Simulation summary

| Compound | Space group | System | Theory | Remark | Result |
|---|---|---|---|---|---|
| Mo (molybdenum) | #229 | H–H interstitial–interstitial complex, 108-site cell, pair separation 1.62 Å, 3 common host neighbours, 4 Mo neighbours for each H | DFT (r2SCAN) | not checked against measurements | E_b (positive if bound) -0.430 eV |
| one Se atom on free-standing graphene with a six-atom hole (one ring) whose 6 rim atoms each carry one H | - | - | r2SCAN+rVV10 | barely checked against measurements | energy released on binding the free atom at its most stable site 0.95 eV |
| Ru (ruthenium metal) | #194 | interstitial C paired with interstitial H, supercell: 96 sites, separation: 5.16 Å, shared host neighbors: none, Ru neighbors: 6 for C, 6 for H | DFT (r2SCAN) | not checked against measurements | E_b (positive if bound) -0.006 eV |
| one C atom on free-standing graphene with a Stone-Wales defect | - | - | r2SCAN+rVV10 | barely checked against measurements | energy released on binding the free atom at its most stable site 6.29 eV |
| one O atom on freestanding h-BN monolayer with a 6-atom vacancy cluster (one hexagon) | - | - | r2SCAN+rVV10 | barely checked against measurements | energy released on binding the free atom at its most stable site 5.42 eV; E(adsorbed) − E(sheet) − ½E(O₂), deepest site -2.62 eV; deepest-site energy referenced to an adatom on the defect-free sheet -3.88 eV |
| one tungsten atom on an unsupported, defect-free monolayer of 1T-PtS₂ | - | - | rev-vdW-DF2 on r2SCAN+rVV10 geometries | the same calculation in r2SCAN+rVV10 missed its lab check; may not be converged; at its deepest site the atom has taken the place of one Pt, which it pushed off | binding strength at the deepest site, measured from the isolated atom (positive if bound) 6.49 eV |
| one Ga atom on a free-standing trigonal-prismatic (1H) MoTe₂ monolayer missing one Te atom from its upper face | - | - | rev-vdW-DF2 on r2SCAN+rVV10 geometries | the same calculation in r2SCAN+rVV10 missed its lab check | binding strength at the deepest site, measured from the isolated atom (positive if bound) 3.15 eV; transition-state energy relative to the isolated atom, for passage through the sheet 0.27 eV; energy of the lowest-energy site referenced to the adatom on the pristine sheet -1.92 eV; E_TS for penetration vs. adatom on the pristine sheet 1.51 eV |
| one Cr atom on free-standing pristine graphene, at 2% biaxial tension | - | - | rev-vdW-DF2 on r2SCAN+rVV10 geometries | the same calculation in r2SCAN+rVV10 missed its lab check | binding strength at the deepest site, measured from the isolated atom (positive if bound) 0.50 eV; transition-state energy relative to the isolated atom, for passage through the sheet 6.50 eV |
| Zr single atom + V_Se(top) + V_Se(bottom), nearest pair, in free-standing 1T-HfSe₂ monolayer | - | - | RPBE on r2SCAN+rVV10 geometries | the same calculation in r2SCAN+rVV10 missed its lab check; the empty opening is metastable | binding strength at the deepest site, measured from the isolated atom (positive if bound) 4.71 eV; transition-state energy relative to the isolated atom, for passage through the sheet -3.39 eV; energy of the lowest-energy site referenced to the adatom on the pristine sheet -0.33 eV; E_TS for penetration vs. adatom on the pristine sheet 0.99 eV |
| one Sc atom on free-standing monolayer 1H-MoSe2 with a vacancy of one Mo and three of its Se neighbours (cut from the upper face) | - | - | HSE06+rVV10 on r2SCAN+rVV10 geometries | the same calculation in r2SCAN+rVV10 missed its lab check | binding strength at the deepest site, measured from the isolated atom (positive if bound) 6.38 eV; energy of the lowest-energy site referenced to the adatom on the pristine sheet -4.77 eV |
| Hf adatom on free-standing single-layer hexagonal BN with a four-atom vacancy (one N plus its three nearest neighbours) and 6 O-substituted rim atoms | - | - | r2SCAN+rVV10 | this method missed its lab check | binding strength at the deepest site, measured from the isolated atom (positive if bound) 1.43 eV; transition-state energy relative to the isolated atom, for passage through the sheet -0.94 eV; energy at the most stable site relative to bulk Hf 5.26 eV; E_TS for penetration vs. bulk Hf 5.74 eV; energy of the lowest-energy site referenced to the adatom on the pristine sheet -0.56 eV; E_TS for penetration vs. adatom on the pristine sheet -0.08 eV |
| Cd adatom on a free-standing 1T-HfSe₂ monolayer containing a single top-layer Se vacancy | - | - | rev-vdW-DF2 on r2SCAN+rVV10 geometries | the same calculation in r2SCAN+rVV10 missed its lab check | binding strength at the deepest site, measured from the isolated atom (positive if bound) 1.05 eV; transition-state energy relative to the isolated atom, for passage through the sheet 1.87 eV; energy of the lowest-energy site referenced to the adatom on the pristine sheet -0.87 eV; E_TS for penetration vs. adatom on the pristine sheet 2.05 eV |